Q: What does r2SCAN-L give for LuPd3Au in P-1 (remark: doubtful: it includes the strain energy of another functional's geometry)?
A: The energy of formation is -0.6 eV/atom.